Within DFT-LDA, Cd3MgO6Sn2 in P4mm (remark: doubtful) is found to have a N(E) within ~0.4 eV of EF of 0.081 states/eV per atom.

AsPRu in Pmn2_1 was studied in PET-MAD-S 1.6+D3(BJ) (machine-learned potential), where its formation energy from the elements equals -0.60 eV/atom.